formula & symmetry & system & theory & remark & result \\
\hline
α-cristobalite SiO$_{2}$ cut along the (101) plane and hydroxylated to 4.9 Q³ Si–OH groups per nm² & - & etch step (*O)2SiF2 + CH3F(g) → (*O)SiF3 + *OCH3 (CH3F breaking the Si-O back bond; once the site has reacted with 1 HF), simulation box with 1.63 nm² in-plane area & r2SCAN+rVV10 & - & change Δp in the outward component of the cell's electric dipole moment from the starting surface to the final state with products adsorbed 0.32 e Å \\
C54 titanium disilicide & Fddd & (111) surface on top, [1$\bar{1}$0] current flow, single-crystal, purely diffuse surfaces, axes labelled a shortest, c longest & r2SCAN + a Boltzmann size-effect model & not checked against measurements; its bulk resistivity comes from a calculation that missed its lab check & thin-film resistivity at 295 K and 5 nm thickness 22.3 micro-ohm cm; thin-film resistivity at 295 K and 10 nm thickness 16.7 micro-ohm cm; thin-film resistivity at 295 K and 20 nm thickness 13.7 micro-ohm cm \\
antipolar orthorhombic Pbca ZrO$_{2}$ & - & ε$_{xx}$ = ε$_{yy}$ = -3% referred to the polar phase's (001) plane, this phase's own lowest-energy orientation & r2SCAN+rVV10 & - & mean Bader charge on Zr atoms 2.69 e; mean Bader charge on O atoms -1.34 e \\
aqueous cleavage of the Sn-O bond of Sn(CH3)(OH)2-OSn(OH)2CH3 (a cluster model of a tin-oxo resist) by oxalic acid & - & 3 added explicit waters, c(etchant) = 1 mol/L, via initial addition of the new group to the metal & ωB97M-V/SMD//B3LYP-D4 & this method missed its lab check; the metal has fewer neighbors than in many solids, so may react far more easily than its film; the metal may hold too few waters; ωB97M-V's barriers on metals are below measured ones; forms with a further bridge, which can be much lower, were left out & ΔG‡ at 25 °C (maximum rise in G from the reactants or any prior minimum) 32.2 kJ/mol; lg(k/s⁻¹) per bond from Eyring theory at 25 °C and c(etchant) = 1 mol/L 7.2 \\
amorphous ternary oxide containing gallium and zinc in a mole ratio of 1 to 1 & - & Zn atom (bonded to 4 O at 1.98 to 2.09 Å), quenched structure 1, no defects & HSE06 on r2SCAN geometries & such values missed their lab check; a learned potential made the glass & ⁶⁷Zn quadrupole coupling constant (C_Q) 7.3 MHz \\
SiO2 on Si(001) & - & Si dangling bond (backed by three Si, a centre of the Pb family) near the interface, 1.0 Å into the Si from interface 1 & HISS & one site in one model; one charge is only metastable; the same calculation in HSE06 failed its lab check & energy of the +1/0 charge transition level above the valence-band maximum of silicon -0.24 eV \\
non-crystalline InGaZnO$_{4}$ formed by cooling at 270 kelvin per picosecond & - & In atom (bonded to 5 O; 3.78 Å from the defect) at an O vacancy (charge +2; the missing O was bonded to 2 In and 2 Zn; nearest metals In at 2.4 Å, Zn at 2.4 Å, In at 2.4 Å, Zn at 2.5 Å and Zn at 3.2 Å) & LAK on r2SCAN geometries & such values missed their lab check, which had only other elements; a learned potential made the glass & ¹¹⁵In NQCC (C_Q) 332 MHz \\
reaction Ir(EtCp)(cod)(g) + 81/2 H2O2(g) → Ir(s) + 15 CO2(g) + 51 H2O(g) & - & cod: 1,5-cyclooctadiene & ωB97M(2) with measured sublimation enthalpies & the same calculation in ωB97M-V missed its lab check & ΔH$_{rxn}$(298 K) -133.02 eV \\
coherently strained Ru on Ni(111) & - & overlayer coverage Θ = 1 monolayer & r2SCAN+rVV10 & - & workfunction 5.50 eV; d$_{min}$(first layer–Ni_sub) 2.55 angstrom; q$_{Bader}$ per atom (first layer) -0.05 e; abs(μ$_{spin}$) per atom (Hirshfeld, top layer) 0.09 μ_B; d-band center of the top layer relative to the Fermi level -1.98 eV \\
H at an interstitial site in amorphous In-Ga-Zn oxide (In:Ga:Zn = 3:2:1 at. ratio) & - & 174-atom supercell, sample 8, E$_{F}$ at the CBM, referenced to ½H$_{2}$ & HSE06 (relaxed in HSE06) & a learned potential made the glass; not checked against measurements & site-minimum formation energy, charge +1 -0.93 eV; formation energy of the charge -1 defect at its most stable site, with only hydrides counted in the -1 state 0.39 eV \\
clean Mo(110) surface & - & Ta atom (bonded to 5 Cl, and to 2 Mo of the surface) of intact adsorbed TaCl5, areal coverage of 0.89 per square nanometer & PBEsol ΔSCF on r2SCAN+rVV10 geometries & not checked against measurements; at best metastable, as a reacted form is lower; less sure for a transition metal in a compound & XPS chemical shift of Ta 4f7/2 vs. Ta bonded to 5 Cl in TaCl$_{5}$(g) (adsorbate-free surface work function added) -5.04 eV \\
OH/H-terminated Si(100)-(2×1) (one of each per dimer, all OH on the same side of the dimer row) & - & C atom (in C5H8O2; bonded to 2 C and O) of reacted acetylacetone (enol) (inserted into a surface Si-Si bond), areal coverage of 0.85 per square nanometer & PBEsol ΔSCF on r2SCAN+rVV10 geometries & not checked against measurements; other products may be lower & C 1s core-level shift relative to C bonded to O and 2 C in gas-phase Hacac (heavy-atom neighbors at 1.31, 1.38 and 1.49 Å) -2.21 eV \\
α-Al$_{2}$O$_{3}$(0001) surface without adsorbates & - & gain peak (mostly the C-H stretch of CH3 bonded to N; the highest in wavenumber of 3 such) in the infrared difference spectrum (after less before, reacting groups only, field normal to the surface, 20 cm-1 line width) of the step SiMe3(NMe2) → SiMe3* + NMe2*, computational cell 1.4 nm² in area & r2SCAN+rVV10 & such values missed their lab check in r2SCAN+rVV10; the product may have lower forms & harm. freq. 3048 cm^-1 \\
Si–Si bond cleavage in the SiGe cluster model Si(GeH$_{3}$)(SiH$_{3}$)(OH)-SiH$_{3}$ by HF$_{2}$⁻ in aqueous solution & - & 3 additional explicit water molecules, 1 M etchant, associative mechanism & ωB97M-V/SMD//B3LYP-D4 & this method missed its lab check; rough, as its top isn't a saddle & ΔG‡ at 25 °C (maximum rise in G from the reactants or any prior minimum) 70.2 kJ/mol; lg(k/s⁻¹) per bond from Eyring theory at 25 °C and c(etchant) = 1 mol/L 0.5; base-10 logarithm of the second-order rate constant per bond in L/(mol·s) from the Eyring equation at 25 °C and infinite dilution 0.5 \\
bare TiN (100) substrate & - & C atom (in C3H5O2; bonded to 2 H and 2 C) of reacted EtCOOH (split into C3H5O2 (on Ti) and H (on Ti)), areal coverage of 0.86 per square nanometer & r2SCAN ΔSCF on r2SCAN+rVV10 geometries & its lab check passed, but had no case like this; other products may be lower; the hole is probably overscreened in this small cell; a charge-transfer final state, so the main line may lie higher & C 1s core-level binding energy relative to E$_{F}$ (calibrated against one experimental peak) 286.26 eV \\
a 3-atom Ag cluster on graphene & - & lowest flat-lying form & r2SCAN+rVV10 & - & shortest intracluster Ag–Ag distance 2.65 angstrom; shortest distance to a surface C atom 2.76 angstrom; Q$_{Bader}$ of the cluster 0.58 e; cluster net spin magnetic moment from Hirshfeld analysis 0.2 μ_B; cluster/support interaction energy with the isolated cluster kept at its adsorbed geometry (positive for attraction) 0.79 eV \\